[HSE06] Au2PbF8 (space group I422, no. 97): theoretical band gap = 3.99 eV
[DD-RSH-CAM with spin-orbit coupling] ordered TlBr0.5Cl0.5 (space group R-3m, no. 166): theoretical band gap = 3.49 eV
[HSE06] KAl(CO3)2 (space group C2/c): theoretical band gap = 7.07 eV
[r²SCAN+D4] H4P2O2 (space group P21, no. 4): theoretical band gap = 4.29 eV
[HSE06] Dy4Ba3O9 (space group P-62c, no. 190) (remark: 4f levels left out): theoretical band gap = 4.49 eV
[r²SCAN+U] Ni3K4F11 (space group Cmmm, no. 65): theoretical band gap = 0.79 eV
[r2SCAN] Ba2ZnO2I2 (space group C2/m): theoretical band gap = 4.19 eV
[HSE06] Ga11Hg7Ge7P25 (space group P1, no. 1): theoretical band gap = 1.28 eV
[HSE06] BiCaNa (space group P4/nmm, no. 129): theoretical band gap = 0.73 eV
[HSE06] beryllium carbonate (space group P21, no. 4): theoretical band gap = 7.12 eV
[HSE06] aluminum thiophosphate (space group P-42c, no. 112): theoretical band gap = 3.40 eV
[r²SCAN+U] Ti3Fe3Mn2O12 (space group P1, no. 1): theoretical band gap = 1.07 eV
[HSE06] Cs3IO5 (space group Cmcm, no. 63): theoretical band gap = 3.98 eV
[HSE06] Ru2BaO5F2 (space group C2, no. 5): theoretical band gap = 2.16 eV
[HSE06] ordered Cs0.5K0.5F (space group Fd-3m, no. 227): theoretical band gap = 7.47 eV
[PBE] PdBa2O3 (space group Immm, no. 71): theoretical band gap = 0.00 eV